DFT-PBEsol run on YbZnSn in P63mc, (11-20) surface, 9.2 Å film finished: γ_surf = 1.12 J/m²
HISS run on NbCrTe5(100) surface in P21/m, monoclinic, thickness t = 8.8 Å (remark: doubtful: it includes the strain energy of another functional's geometry) finished: γ_surf = 0.77 J/m²
PET-OMAD-S (machine-learned potential) run on Zr3Au2In(101) surface in P4/mmm, tetragonal, thickness t = 12.0 Å finished: γ_surf = 1.63 J/m²
HSEsol run on Zr4NbN4(100) surface in I4/m, tetragonal, thickness t = 3.5 Å (remark: doubtful: it includes the strain energy of another functional's geometry) finished: γ_surf = 2.45 J/m²
SCAN+rVV10 run on Mg2Cd3S3Te2(11-20) surface in R3m, rhombohedral, thickness t = 6.4 Å (remark: doubtful: it includes the strain energy of another functional's geometry) finished: γ_surf = 0.46 J/m²
DFT (LDA) run on Hf2TaMoSi2 in Pmn21, (100) surface, 7.0 Å film (remark: doubtful: it includes the strain energy of another functional's geometry) finished: γ_surf = 3.00 J/m²
DFT-HSE06 run on WCo8(001) surface in I4/mmm, tetragonal, thickness t = 7.0 Å (remark: doubtful: it includes the strain energy of another functional's geometry) finished: γ_surf = 1.99 J/m²
r2SCAN+SOC run on Ge3C2(110) surface in Imm2, orthorhombic, thickness t = 8.1 Å (remark: doubtful: it includes the strain energy of another functional's geometry) finished: γ_surf = 1.79 J/m²
SevenNet-0 (machine-learned potential) run on HfTi2Sb in Cmcm, (010) surface, 10.0 Å film finished: γ_surf = 1.26 J/m²
WC run on SrRhGa3(100) surface in I4mm, tetragonal, thickness t = 8.7 Å (remark: doubtful: it includes the strain energy of another functional's geometry) finished: γ_surf = 0.98 J/m²
DFT-r2SCAN run on Ni8Al(001) surface in I4/mmm, tetragonal, thickness t = 5.2 Å (remark: doubtful: it includes the strain energy of another functional's geometry) finished: γ_surf = 2.51 J/m²
BLYP run on Ba2Ga3Si(11-20) surface in P-6m2, hexagonal, thickness t = 6.5 Å (remark: doubtful: it includes the strain energy of another functional's geometry) finished: γ_surf = 0.51 J/m²
DFT-HSE06 run on Ba2LaRh(100) surface in P4/nmm, tetragonal, thickness t = 6.1 Å (remark: doubtful: it includes the strain energy of another functional's geometry) finished: γ_surf = 0.54 J/m²
DFT-HSE06 run on Ta3W2C5(001) surface in Immm, orthorhombic, thickness t = 15.5 Å (remark: doubtful: it includes the strain energy of another functional's geometry) finished: γ_surf = 2.65 J/m²
DFT-HSE06 run on Ag2Te2Se(100) surface in C2/m, monoclinic, thickness t = 13.8 Å (remark: doubtful: it includes the strain energy of another functional's geometry) finished: γ_surf = 0.24 J/m²
DFT (LDA) run on CsBiSTe(11-20) surface in R3m, rhombohedral, thickness t = 6.5 Å (remark: doubtful: it includes the strain energy of another functional's geometry) finished: γ_surf = 0.46 J/m²
r2SCAN+D3(BJ)-ATM run on CrB-type NbB(100) surface, thickness t = 6.6 Å finished: γ_surf = 4.29 J/m²
DFT-r2SCAN run on RhNiCu2(100) surface in I-4m2, tetragonal, thickness t = 5.5 Å (remark: doubtful) finished: γ_surf = 2.12 J/m²
DFT-r2SCAN run on TiV2(110) surface in I4/mmm, tetragonal, thickness t = 6.4 Å finished: γ_surf = 2.39 J/m²
PET-OMAD-S (machine-learned potential) run on Sc2HfCu in P4/mmm, (110) surface, 6.7 Å film finished: γ_surf = 1.33 J/m²
DFT-PBEsol run on Zr2TaC2N(11-20) surface in P3m1, trigonal, thickness t = 4.8 Å finished: γ_surf = 3.36 J/m²
DFT-r2SCAN run on Ag2ZnSiO4(100) surface in I-4, tetragonal, thickness t = 12.4 Å finished: γ_surf = 0.92 J/m²
PET-MAD-S 1.6+D3(BJ) (machine-learned potential) run on MgCd2S3(10-10) surface in P-3m1, trigonal, thickness t = 9.8 Å finished: γ_surf = 1.26 J/m²
MS0 run on MoRh in P4/mmm, (110) surface, 5.8 Å film (remark: doubtful: it includes the strain energy of another functional's geometry) finished: γ_surf = 3.26 J/m²
PET-OMat-S (machine-learned potential) run on RuCo2GeSi2(110) surface in P4mm, tetragonal, thickness t = 6.1 Å finished: γ_surf = 0.97 J/m²
DFT-PBEsol run on Hf4VGa3(100) surface in I4/mcm, tetragonal, thickness t = 10.4 Å finished: γ_surf = 2.12 J/m²
r2SCAN+D3(BJ)-ATM run on TiCu2(100) surface in Cmcm, orthorhombic, thickness t = 11.8 Å finished: γ_surf = 2.63 J/m²
DFT-r2SCAN run on HgZnSSe(010) surface in Pm, monoclinic, thickness t = 6.0 Å finished: γ_surf = 0.29 J/m²
DFT-r2SCAN run on Rb2NaRhF6(110) surface in Fm-3m, cubic, thickness t = 9.0 Å finished: γ_surf = 0.53 J/m²
DFT-PBEsol run on AgZnAsO4(100) surface in I-4, tetragonal, thickness t = 12.4 Å finished: γ_surf = 0.58 J/m²
DFT-r2SCAN run on Pt4Cu(110) surface in I4/m, tetragonal, thickness t = 4.3 Å finished: γ_surf = 2.32 J/m²
DFT-PBEsol run on FePd2Au(110) surface in P4/mmm, tetragonal, thickness t = 3.9 Å finished: γ_surf = 1.82 J/m²